First-principles data

monoclinic Nb₃AsP₂ (Cm, monoclinic), (001) plane strained biaxially by +4.5%, remaining dimensions unchanged by PET-MAD-S 1.6 (machine-learned potential) -> strain energy E_s 72.16 meV per atom, ⟨σ_∥⟩ (tension positive) 14.59 GPa
Pb2STe (R-3m) by PET-MAD-S 1.6 (machine-learned potential) -> heat of formation -0.59 eV atom⁻¹
In3AlB2N6 (P31m) by LDA -> crystal density 6.116 g/cm3, average nearest-neighbor distance ⟨d_NN⟩ 1.745 Å, unit-cell parameter a 5.350 Å, c 5.225 Å, average of the 4 shortest interatomic distances from the B site 1.695 Å
Pt3Co5Si8 (Cm) by PET-OMat-S (machine-learned potential) -> V/N 13.1 Å^3/atom
tetragonal Sc₂TaNbO₈ (I4̄, tetragonal), biaxial ε_∥ = -1%, (001) plane by r²SCAN+D3(BJ)-ATM -> directionally averaged hole effective mass (harmonic mean) 1.740 m0
monoclinic SnSi₂O₆ (C2, monoclinic), (001) plane strained biaxially by +1.6%, remaining dimensions unchanged by GGA-PBEsol -> average nearest-neighbor distance ⟨d_NN⟩ 1.663 Å, shortest center-to-vertex distance in the Si coordination polyhedron 1.625 Å, first-shell Si bond distance (max.) 1.637 Å
monoclinic SnGe₇ (Cm, monoclinic) by LDA -> heat of formation 0.05 eV atom⁻¹
tetragonal anhydrous lithium hydroxide (LiOH) (P4/nmm, tetragonal) by PBE+D3(BJ) -> computed minimum vertical band gap 4.363 eV
cubic NiHgF₃ (Pm3̄m, cubic), AFM stacking of FM (111) layers by LDA -> V/N 11.9 Å^3/atom
Hg2TeS (R-3m), on the lattice of Pb2TeS by vdW-DF-cx (remark: doubtful) -> mean magnitude of the group velocity on the Fermi surface 4.526 10⁵ m/s
ilmenite CoMnO₃, ε_[0001] = +1.5%, uniaxial by GGA-PBEsol -> DOS within ~0.2 eV of E_F 0.562 states/eV per atom, largest single-site spin moment (m_max) 2.536 μ_B, strain energy E_s 1.263 meV per atom, stress along the uniaxial loading direction (positive for tension) 3.255 GPa
tetragonal Sn₅STe₄ (I4/mmm, tetragonal), ε_[001] = +0.75%, uniaxial by GGA-PBE -> strain energy E_s 0.539 meV per atom, stress along the uniaxial loading direction (positive for tension) 0.729 GPa
tetragonal Al₂PAs (P4̄m2, tetragonal) by GGA-PBEsol (remark: without LO-TO splitting) -> maximum zone-center phonon frequency (no LO-TO splitting) 413 cm-1
monoclinic VSnSe₄ (P2/m, monoclinic) by r²SCAN -> magnetization M 0.00 μ_B/atom
tetragonal FeCoNi₆ (P4/mmm, tetragonal) by MEAM (force field) -> V/N 11.1 Å^3/atom
sodium tetrachlorobismuthate (NaBiCl₄), nanosheet, ε_biax = +4% in plane by LDA -> computed minimum vertical band gap 2.720 eV
HfTiN2 (C2/m) by SevenNet-l3i5 (machine-learned potential) (remark: without LO-TO splitting) -> maximum zone-center phonon frequency (no LO-TO splitting) 620 cm-1
rhombohedral RuCoNi₂Al₄ (R3̄m, rhombohedral), biaxial ε_∥ = +1.6%, (0001) plane by PET-OMat-S (machine-learned potential) -> V/N 12.6 Å^3/atom
tetragonal CaPbTi₂O₆ (P4mm, tetragonal) by HSE -> computed band gap 3.38 eV
Rb2BiNbO6 (Fm-3m) by HSE -> computed minimum vertical band gap 1.471 eV
tetragonal YInN₂ (P4/nmm, tetragonal) by r²SCAN (remark: doubtful) -> static dielectric constant κ 55.5
trigonal GaBP₂ (P3m1, trigonal), ε_[0001] = -2%, uniaxial by GGA-PBE -> unit-cell parameter a 3.535 Å, c 5.839 Å, crystal density 3.744 g/cm3, average nearest-neighbor distance ⟨d_NN⟩ 2.077 Å, shortest center-to-vertex distance in the P coordination polyhedron 1.962 Å, first-shell P bond distance (max.) 2.321 Å
Ag2CuAl (C2/c) by r²SCAN -> crystal density 8.383 g/cm3, average nearest-neighbor distance ⟨d_NN⟩ 2.617 Å, unit-cell parameter a 9.386 Å, b 5.667 Å, c 9.467 Å, β angle of the conventional unit cell 105.5 °
PbHg5S6 (Pm) by SevenNet-l3i5+D3(BJ) (machine-learned potential) -> heat of formation -0.24 eV atom⁻¹
Ga2AlSb3 (Imm2), +3% uniaxial strain along [100] by GGA-PBE -> unit-cell parameter a 4.545 Å, b 13.19 Å, c 6.119 Å, crystal density 4.814 g/cm3, average nearest-neighbor distance ⟨d_NN⟩ 2.693 Å, shortest center-to-vertex distance in the Al coordination polyhedron 2.700 Å
cubic LaYAl₂O₆ (Fm3̄m, cubic) by GGA-PBE -> computed minimum vertical band gap 3.152 eV
tetragonal Hg₂SSe (P4̄m2, tetragonal), (001) plane strained biaxially by +1%, remaining dimensions unchanged by Stillinger-Weber (force field) -> strain energy E_s 2.104 meV per atom, ⟨σ_∥⟩ (tension positive) 1.248 GPa
Sr2ZrTiO6 (P4/mmm) by r²SCAN -> computed band gap 2.29 eV
orthorhombic Sr₂BiTaO₆ (Pmm2, orthorhombic) by HSE06@PBE -> computed band gap 2.71 eV
monoclinic AuInSn (Cm, monoclinic) by PBE+D3(BJ)+SOC (remark: doubtful) -> mean magnitude of the group velocity on the Fermi surface 10.35 10⁵ m/s
cubic Sn₄Se₃S (Pm3̄m, cubic) by r²SCAN (remark: without LO-TO splitting) -> maximum zone-center phonon frequency (no LO-TO splitting) 92 cm-1
trigonal TaSnS₃Se (P3m1, trigonal) by PBE+D3(BJ) -> V/N 20.7 Å^3/atom